First-principles data

crystal & system & theory & remark & result \\
\hline
anatase TiO2 with 1 La for Ti and 1 P for Ti in 8 formula units & lowest arrangement found, stress-free, space group P1, the ideal anatase cell's axes a ≤ b, single domain at 0 K and fixed strain & DFT-LDA & the same calculation in r2SCAN+rVV10 missed its lab check; the anatase cell is probably only metastable; the anatase cell is partly reconstructed & mean static permittivity 25.6; static permittivity along a 31.2; static permittivity along b 26.0; static permittivity along c 19.7 \\
P42/nmc-phase HfO$_{2}$ whose cation sites are 6.25% La and whose O sites are 1.56% vacant, the vacancies compensating the dopant & polar-phase (111) in-plane lattice, ε$_{∥}$ = -1%, this phase in its lowest-energy epitaxial orientation, single quasirandom Hf$_{30}$La$_{2}$O$_{63}$ supercell & DFT (PBEsol) & the same calculation in r2SCAN+rVV10 missed its lab check; the tetragonal cell is distorted, and is tetragonal only on average & mean static permittivity (at fixed strain) 35.3; static permittivity normal to the film (at fixed strain, with its fourfold axis at about 55° to the film's normal) 40.9; lowest principal static permittivity (at fixed strain) 24.8; middle principal static permittivity (at fixed strain) 32.3; highest principal static permittivity (at fixed strain) 48.7 \\
lanthanum-doped ZrO$_{2}$, monoclinic P21/c polymorph, 6.25% cation-site substitution, 1.56% of O sites vacant as compensation & polar-phase (111) in-plane lattice, ε$_{∥}$ = -3%, this phase in its lowest-energy epitaxial orientation, single quasirandom Zr$_{30}$La$_{2}$O$_{63}$ supercell & DFT (PBEsol) & not checked against measurements & mean static permittivity (at fixed strain) 22.1; static permittivity normal to the film (at fixed strain, with its long axis at about 55° to the film's normal, its twofold axis at about 55° to the film's normal and the normal within its acute angle) 24.2; mean optical permittivity 5.31; lowest principal static permittivity (at fixed strain) 17.1; middle principal static permittivity (at fixed strain) 22.4; highest principal static permittivity (at fixed strain) 26.8 \\
(La, Nb) co-doped monoclinic HfO$_{2}$ (P21/c) with 6.25% La and 6.25% Nb on the cation sites & polar-phase (001) in-plane lattice, ε$_{∥}$ = 0%, this phase in its lowest-energy epitaxial orientation, single quasirandom Hf$_{28}$La$_{2}$Nb$_{2}$O$_{64}$ supercell & DFT-LDA & not checked against measurements & mean static permittivity (at fixed strain) 19.1; static permittivity normal to the film (at fixed strain, with its long axis along the film's normal and its twofold axis in the film's plane) 15.7; mean optical permittivity 5.15; lowest principal static permittivity (at fixed strain) 15.4; middle principal static permittivity (at fixed strain) 20.4; highest principal static permittivity (at fixed strain) 21.5 \\
monoclinic (P21/c) Hf0.5Zr0.5O2 with Al on 6.25% of the cation sites and compensating vacancies on 1.56% of the O sites & clamped to the polar phase's (001) plane at -2% biaxial strain, in its own lowest orientation, one quasi-random Hf15Zr15Al2O63 cell & r2SCAN meta-GGA & not checked against measurements & mean static permittivity (at fixed strain) 18.1; static permittivity normal to the film (at fixed strain, with its long axis along the film's normal and its twofold axis in the film's plane) 15.9; mean optical permittivity 4.63; lowest principal static permittivity (at fixed strain) 15.1; middle principal static permittivity (at fixed strain) 18.8; highest principal static permittivity (at fixed strain) 20.3 \\
tetragonal (P42/nmc) ZrO2 with Ga on 6.25% of the cation sites and compensating vacancies on 1.56% of the O sites & clamped to the polar phase's (111) plane at -3% biaxial strain, in its own lowest orientation, one quasi-random Zr30Ga2O63 cell & DFT (PBEsol) & the same calculation in r2SCAN+rVV10 missed its lab check; the tetragonal cell is distorted, and is tetragonal only on average & mean static permittivity (at fixed strain) 34.8; static permittivity normal to the film (at fixed strain, with its fourfold axis at about 55° to the film's normal) 42.1; lowest principal static permittivity (at fixed strain) 19.6; middle principal static permittivity (at fixed strain) 34.2; highest principal static permittivity (at fixed strain) 50.6 \\
scandium-doped Hf$_{0.5}$Zr$_{0.5}$O$_{2}$, monoclinic P21/c polymorph, 6.25% cation-site substitution, 1.56% of O sites vacant as compensation & polar-phase (111) in-plane lattice, ε$_{∥}$ = +2%, this phase in its lowest-energy epitaxial orientation, single quasirandom Hf$_{15}$Zr$_{15}$Sc$_{2}$O$_{63}$ supercell & DFT-LDA & not checked against measurements & mean static permittivity (at fixed strain) 19.3; static permittivity normal to the film (at fixed strain, with its long axis at about 55° to the film's normal, its twofold axis at about 55° to the film's normal and the normal within its obtuse angle) 19.6; mean optical permittivity 5.26; lowest principal static permittivity (at fixed strain) 16.6; middle principal static permittivity (at fixed strain) 20.2; highest principal static permittivity (at fixed strain) 21.2 \\
monoclinic (P21/c) Hf0.5Zr0.5O2 with Gd on 12.5% of the cation sites and Nb on 12.5% of the cation sites & stress-free, one quasi-random Hf12Zr12Gd4Nb4O64 cell & r2SCAN meta-GGA & - & mean static permittivity (at fixed strain) 21.0; lowest principal static permittivity (at fixed strain) 16.8; middle principal static permittivity (at fixed strain) 22.0; highest principal static permittivity (at fixed strain) 24.2 \\
ZrO$_{2}$ in the monoclinic P21/c phase with cation-site fractions of 12.5% Al and 6.25% Si and a compensating O-site vacancy fraction of 3.12% & relaxed lattice parameters and positions (zero stress), one Zr$_{26}$Al$_{4}$Si$_{2}$O$_{62}$ SQS, no configurational averaging & r²SCAN+rVV10 & linear only in small fields & mean static permittivity (at fixed strain) 20.3; lowest principal static permittivity (at fixed strain) 18.1; middle principal static permittivity (at fixed strain) 21.1; highest principal static permittivity (at fixed strain) 21.8 \\
rutile TiO2 with 1 Al for Ti and 1 interstitial H in 8 formula units & lowest arrangement found, (110) film clamped to the lattice of RuO2, space group P1, the ideal rutile cell's axes a ≤ b, single domain at 0 K and fixed strain & DFT (PBEsol) & the same calculation in r2SCAN+rVV10 missed its lab check; the cell is polar, so this may be a frozen ferroelectric's response; undoped rutile TiO2 comes out much too soft & mean static permittivity 115; static permittivity normal to the film 133; static permittivity along a 86.9; static permittivity along b 108; static permittivity along c 149 \\
rutile modification of TiO$_{2}$ & (100) film at +1% biaxial strain, space group Pnnm, the ideal rutile cell's axes, single domain at 0 K and fixed strain & DFT-LDA & the same calculation in r2SCAN+rVV10 missed its lab check; functionals disagree on whether it's polar; undoped rutile TiO2 comes out much too soft & mean static permittivity 413; static permittivity normal to the film 220; static permittivity along a 220; static permittivity along b 325; static permittivity along c 690 \\
tetragonal (P42/nmc) ZrO2 with La on 12.5% of the cation sites and compensating vacancies on 3.12% of the O sites & clamped to the polar phase's (001) plane at -2% biaxial strain, in its own lowest orientation, one quasi-random Zr28La4O62 cell & r2SCAN meta-GGA & the same calculation in r2SCAN+rVV10 missed its lab check; the tetragonal cell is distorted, and is tetragonal only on average & mean static permittivity (at fixed strain) 36.1; static permittivity normal to the film (at fixed strain, with its fourfold axis along the film's normal) 23.4; lowest principal static permittivity (at fixed strain) 23.0; middle principal static permittivity (at fixed strain) 38.4; highest principal static permittivity (at fixed strain) 46.9 \\
polar Pca2₁ phase of Hf$_{0.5}$Zr$_{0.5}$O$_{2}$ with 6.25 cat.% Gd and compensating vacancies on 1.56% of O sites & (111) film, -3% biaxial strain, one Hf$_{15}$Zr$_{15}$Gd$_{2}$O$_{63}$ SQS & r²SCAN+rVV10 & not checked against measurements & mean static permittivity (at fixed strain) 22.9; static permittivity normal to the film (at fixed strain) 23.8; mean optical permittivity 4.85; static permittivity along the long axis a (at fixed strain) 19.2; static permittivity along b (at fixed strain) 22.9; static permittivity along the polar axis c (at fixed strain) 26.6 \\
P42/nmc-phase HfO$_{2}$ whose cation sites are 12.5% Er and whose O sites are 3.12% vacant, the vacancies compensating the dopant & relaxed lattice parameters and positions (zero stress), one Hf$_{28}$Er$_{4}$O$_{62}$ SQS, no configurational averaging & HSE06 hybrid DFT & the same calculation in r2SCAN+rVV10 missed its lab check; the tetragonal cell is distorted, and is tetragonal only on average & mean static permittivity (at fixed strain) 28.1; lowest principal static permittivity (at fixed strain) 25.8; middle principal static permittivity (at fixed strain) 28.6; highest principal static permittivity (at fixed strain) 30.0 \\
P21/c ZrO$_{2}$ with 12.5% of the cations replaced by Ce & polar-phase (001) in-plane lattice, ε$_{∥}$ = 0%, this phase in its lowest-energy epitaxial orientation, single quasirandom Zr$_{28}$Ce$_{4}$O$_{64}$ supercell & r²SCAN+rVV10 & not checked against measurements & mean static permittivity (at fixed strain) 21.5; static permittivity normal to the film (at fixed strain, with its long axis along the film's normal and its twofold axis in the film's plane) 18.4; mean optical permittivity 5.14; lowest principal static permittivity (at fixed strain) 18.1; middle principal static permittivity (at fixed strain) 22.7; highest principal static permittivity (at fixed strain) 23.7 \\
Ge-doped t-ZrO$_{2}$ (P42/nmc, 6.25% Ge on cation sites) & polar-phase (001) in-plane lattice, ε$_{∥}$ = -1%, this phase in its lowest-energy epitaxial orientation, single quasirandom Zr$_{30}$Ge$_{2}$O$_{64}$ supercell & r²SCAN+rVV10 & this method missed its lab check & mean static permittivity (at fixed strain) 38.2; static permittivity normal to the film (at fixed strain, with its fourfold axis in the film's plane) 49.4; lowest principal static permittivity (at fixed strain) 18.7; middle principal static permittivity (at fixed strain) 46.2; highest principal static permittivity (at fixed strain) 49.6 \\
indium-doped ZrO$_{2}$, monoclinic P21/c polymorph, 6.25% cation-site substitution, 1.56% of O sites vacant as compensation & polar-phase (001) in-plane lattice, ε$_{∥}$ = -2%, this phase in its lowest-energy epitaxial orientation, single quasirandom Zr$_{30}$In$_{2}$O$_{63}$ supercell & DFT-LDA & not checked against measurements & mean static permittivity (at fixed strain) 18.3; static permittivity normal to the film (at fixed strain, with its long axis along the film's normal and its twofold axis in the film's plane) 15.6; mean optical permittivity 5.27; lowest principal static permittivity (at fixed strain) 15.5; middle principal static permittivity (at fixed strain) 19.1; highest principal static permittivity (at fixed strain) 20.3 \\
titanium-doped ZrO$_{2}$ in the polar Pca2_1 phase, Ti on 6.25% of cation sites & (001) film, +2% biaxial strain, one Zr$_{30}$Ti$_{2}$O$_{64}$ SQS & DFT-LDA & not checked against measurements & mean static permittivity (at fixed strain) 28.9; static permittivity normal to the film (at fixed strain) 30.2; mean optical permittivity 5.61; static permittivity along the long axis a (at fixed strain) 23.7; static permittivity along b (at fixed strain) 32.7; static permittivity along the polar axis c (at fixed strain) 30.2 \\
polar orthorhombic (Pca21) ZrO2 with Cr on 12.5% of the cation sites and compensating vacancies on 3.12% of the O sites & stress-free, one quasi-random Zr28Cr4O62 cell & r²SCAN+rVV10 & - & mean static permittivity (at fixed strain) 24.6; static permittivity along the long axis a (at fixed strain) 21.4; static permittivity along b (at fixed strain) 24.8; static permittivity along the polar axis c (at fixed strain) 27.6 \\
polar orthorhombic (Pca21) Hf0.5Zr0.5O2 with Ta on 3.12% of the cation sites and N on 1.56% of the anion sites & stress-free, one quasi-random Zr16Hf15TaO63N cell & HSE06 hybrid DFT & - & mean static permittivity (at fixed strain) 23.1; static permittivity along the long axis a (at fixed strain) 19.9; static permittivity along b (at fixed strain) 25.0; static permittivity along the polar axis c (at fixed strain) 24.6 \\
polar Pca2₁ phase of ZrO$_{2}$ with 3.12 cat.% Pb and compensating vacancies on 1.56% of O sites & relaxed lattice parameters and positions (zero stress), one Zr$_{31}$PbO$_{63}$ SQS, no configurational averaging & HSE06 hybrid DFT & - & mean static permittivity (at fixed strain) 25.4; static permittivity along the long axis a (at fixed strain) 21.7; static permittivity along b (at fixed strain) 26.6; static permittivity along the polar axis c (at fixed strain) 27.7 \\
tetragonal (P42/nmc) HfO2 with Al on 6.25% of the cation sites, Sc on 6.25% of the cation sites and compensating vacancies on 3.12% of the O sites & stress-free, one quasi-random Hf28Al2Sc2O62 cell & r²SCAN+rVV10 & this method missed its lab check; the tetragonal cell is distorted, and is tetragonal only on average & mean static permittivity (at fixed strain) 26.8; lowest principal static permittivity (at fixed strain) 21.2; middle principal static permittivity (at fixed strain) 26.4; highest principal static permittivity (at fixed strain) 32.7 \\
monoclinic (P21/c) ZrO2 with Gd on 6.25% of the cation sites, Si on 3.12% of the cation sites and compensating vacancies on 1.56% of the O sites & stress-free, one quasi-random Zr29Gd2SiO63 cell & r2SCAN meta-GGA & - & mean static permittivity (at fixed strain) 20.0; lowest principal static permittivity (at fixed strain) 17.1; middle principal static permittivity (at fixed strain) 20.0; highest principal static permittivity (at fixed strain) 22.7 \\
tetragonal (P42/nmc) HfO2 with Si on 6.25% of the cation sites & clamped to the polar phase's (111) plane at +1% biaxial strain, in its own lowest orientation, one quasi-random Hf30Si2O64 cell & DFT-LDA & the same calculation in r2SCAN+rVV10 missed its lab check; the tetragonal cell is distorted, and is tetragonal only on average & mean static permittivity (at fixed strain) 31.6; static permittivity normal to the film (at fixed strain, with its fourfold axis at about 55° to the film's normal) 36.6; lowest principal static permittivity (at fixed strain) 21.1; middle principal static permittivity (at fixed strain) 32.2; highest principal static permittivity (at fixed strain) 41.4 \\